IrInO4 (P2/c) was studied in r²SCAN, where its DOS at the Fermi level equals 0.369 per eV per atom.
defect zincblende C3P4 was studied in r2SCAN+rVV10, where its theoretical density equals 3.61 g/cm3, its cohesive energy (E_coh) equals 4.88 eV per atom and its DOS at the Fermi level equals 0.087 per eV per atom.
Within r2SCANh, SnZn24Mg7O32 (P1) is found to have a magnetization M of 0.00 μB/atom.
Within r²SCAN, the (101) facet of ScPrS3 (Pnma) is found to have a surface energy γ of 0.77 J/m^2.
The (100) facet of ordered Ga0.9375Al0.0625N (Im-3m) was studied in r²SCAN, where its surface energy γ equals 1.12 J/m^2.
ZnCu2SiSeS3 (Pc) was studied in the study of doping limits (r2SCAN+rVV10, against HSE06's band edges), where its VBM-referenced Fermi energy at the hole-doping limit equals 0.32 eV, its n-type doping limit below the CBM equals 1.74 eV and its lower of the two doping limits, each measured into the gap from its band edge equals 0.32 eV.
Within r2SCAN+rVV10, RuKP (P4/nmm) is found to have a theoretical density of 4.35 g/cm3, an energy relative to the most stable decomposition products of 11 meV atom⁻¹, a cohesive energy (E_coh) of 4.35 eV per atom and a DOS at the Fermi level of 0.19 per eV per atom.
AlGaCo (Pmmm) was studied in r²SCAN, where its cell volume per atom equals 14.6 Å3/atom.
The (211) facet of B1 indium(II) selenide was studied in r²SCAN, where its surface energy γ equals 0.17 J/m^2.
Sn2Au (Pbca) was studied in r²SCAN, where its G-modulus equals 25 GPa and its elastic modulus (E) equals 66 GPa. Experiment gives Sn2Au (Pbca) a Young's modulus of 103 GPa (nanoindentation).
Ti2Ca2BaO7 (I4/mmm) was studied in r2SCAN+rVV10, where its cell volume per atom equals 12.5 Å3/atom.
BaGd2Se6 (Immm) was studied in r²SCAN, where its cell volume per atom equals 28.5 Å3/atom.